Computed values

Q: What does r²SCAN give for a pair made of an Y-on-Ca substitution and a H interstitial in α-calcium difluoride (remark: Y_Ca–H_i(+2) is lower with its parts further apart)?
A: The Eb for (Y(Ca)-Hᵢ)•• from Y(Ca)• + Hᵢ• (positive = bound) is -0.61 eV.

Q: What does HSE give for a C-on-N substitution in wurtsalt ZrZnN₂ in #156 (crystallographic site 1c: x/a = 2/3, y/b = 1/3, z/c = 0.19)?
A: The (+/0) level relative to the valence band maximum is 0.27 eV, the (+/0) level's depth below the conduction band minimum is 2.94 eV, the (0/-) level relative to the valence band maximum is 0.59 eV and the (0/-) level's depth below the conduction band minimum is 2.62 eV.

Task: estimate the r²SCAN result for ZnSr₂O₃ in #62.
Answer: closest Zn–O contact distance 1.96 angstrom and closest Sr–O contact distance 2.48 angstrom

Q: What does HSE give for Al on Si's site next to a vacancy of Si in 4H-SiC in P63mc (remark: Al_Si–v_Si(0) can rearrange into a lower defect; Al_Si–v_Si can rearrange into a lower defect; v_Si can rearrange into a lower defect)?
A: The Eb for p-type limit, EF = Ev (positive = bound) is 0.35 eV and the Eb for neutral defects (positive = bound) is 0.35 eV.

Q: What does HSE give for La on Hf's site next to Lu on Hf's site in monoclinic HfO2 in P21/c (remark: the host may rearrange around La_Hf–Lu_Hf(+2); the host may rearrange around La_Hf(+1))?
A: The Eb for (La(Hf)-Lu(Hf))•• from La(Hf)• + Lu(Hf)• (positive = bound) is 1.18 eV.

Task: estimate the HSE result for a pair made of a B-on-Si substitution and an O vacancy in hafnon (hafnium orthosilicate) (remark: B_Si–v_O(-4) has rearranged away from the named sites; some electrons of B_Si–v_O(-4) may be the host's own; B_Si–v_O(-4) may not be converged).
Answer: (-/4-) level relative to the valence band maximum 6.70 eV and (-/4-) level's depth below the conduction band minimum 0.54 eV

Task: estimate the r²SCAN+rVV10 with HSE06 band edges result for a Sn-on-In substitution in chalcopyrite copper indium ditelluride (at the chemical potential limit most favorable to the defect).
Answer: energy of defect formation with the Fermi level at the gap centre 0.59 eV

Task: estimate the r²SCAN result for the (100) melilite-type Be₂LiNa₂F₇ surface (LiF-terminated, with F beneath and, on the other side, F-terminated, with BeF beneath).
Answer: average surface energy 0.54 J/m2, occupied surface-state energy relative to the VBM 0.68 eV, lowest empty surface level below the bottom of the conduction band 0.18 eV and mean tensile surface stress averaged over in-plane directions -0.3 N/m

Q: What does r²SCAN with HSE06 band edges give for a Ca-on-K substitution in alpha-potassium hydrogen fluoride (at the chemical potential limit most favorable to the defect) (remark: further charges may be stable)?
A: The energy of formation for net charge +1 with the electron chemical potential at the VBM is -4.22 eV and the energy of formation for net charge 0 with the electron chemical potential at the VBM is 4.40 eV.

Task: estimate the r²SCAN with HSE06 band edges result for an O vacancy in PbUO₈Se₂ in #26 (4c site (0.35, 0.35, 0.61), most favorable growth conditions for this defect) (remark: further charges may be stable).
Answer: energy of formation for net charge +2 with the electron chemical potential at the VBM -2.62 eV, energy of formation for net charge +1 with the electron chemical potential at the VBM -0.73 eV and energy of formation for net charge 0 with the electron chemical potential at the VBM 1.13 eV

Task: estimate the r²SCAN+rVV10 result for the (101) TlCl₂ surface in #88 (TlCl-terminated, with Cl beneath).
Answer: γ_surf 0.19 J/m2

Task: estimate the r²SCAN result for a pair made of a C-on-O substitution and a C-on-O substitution in alpha-aluminium oxide (remark: a level of C_O–C_O may be missing).
Answer: Eb for (C(O)-C(O))•• from C(O)× + C(O)•• (positive = bound) 5.81 eV, Eb for (C(O)-C(O))• from C(O)× + C(O)• (positive = bound) 4.89 eV, Eb for (C(O)-C(O))× from C(O)× + C(O)× (positive = bound) 3.48 eV, Eb for (C(O)-C(O))′ from C(O)′ + C(O)× (positive = bound) 2.45 eV and Eb for (C(O)-C(O))′′ from C(O)′ + C(O)′ (positive = bound) 0.91 eV

Task: estimate the r²SCAN result for P at infinite dilution in TiNiSi-type CoMnGe (remark: it replaces Ge).
Answer: solution energy at the solubility limit 0.02 eV and volume change -2.8 Å³ per solute atom

Task: estimate the r²SCAN+rVV10 with HSE06 band edges result for a S vacancy in ordered Mg₀.₂Cd₀.₈S in #82 (direct coordinates 0 0.5 0.25, Wyckoff symbol 2c).
Answer: (2+/0) level relative to the valence band maximum 1.25 eV and (2+/0) level's depth below the conduction band minimum 1.33 eV

Q: What does r²SCAN+rVV10 with HSE06 band edges give for Sb vacancy in Ga2SbAs in I-42d (in the growth that favours it most)?
A: The energy of formation for net charge +3 with the electron chemical potential at the VBM is 2.88 eV, the energy of formation for net charge +2 with the electron chemical potential at the VBM is 2.92 eV, the energy of formation for net charge +1 with the electron chemical potential at the VBM is 2.38 eV, the energy of formation for net charge 0 with the electron chemical potential at the VBM is 3.01 eV, the energy of formation for net charge -1 with the electron chemical potential at the VBM is 3.22 eV and the energy of formation for net charge -2 with the electron chemical potential at the VBM is 3.68 eV.

Task: estimate the r²SCAN+rVV10 with HSE06 band edges result for Pm on Zr's site in ZrOTe in P4/nmm (remark: 4f levels left out).
Answer: (0/-) level relative to the valence band maximum 0.02 eV and (0/-) level's depth below the conduction band minimum 1.27 eV